Computed values

## single manganese adatom at an A-type step, with its square microfacet, on Ag(111)
r2SCAN+rVV10 results
remark: this method missed its lab check on metal adatoms; one such structure, met by chance
adsorption energy from the free atom, once it has entered or rearranged the surface: -2.833 eV

## single Ru adatom on Cu(1 ML, pseudomorphic)/Pt(111)
r2SCAN+rVV10 results
remark: this method missed its lab check on metal adatoms; the program warned about an electronic state; functionals disagree on its spin; the added element's arrangement is assumed; one such structure, met by chance
adsorption energy from the free atom, once it has entered or rearranged the surface: -4.674 eV